With MACE-MPA-0 (machine-learned potential), we obtain for MoPd8 in I4/mmm an atomic volume of 15.4 A^3/atom.
With HSE06, we obtain for YNi7Al4 in Pm an electronic DOS in a window of about ±0.4 eV centered on the Fermi energy of 0.299 states/eV per atom.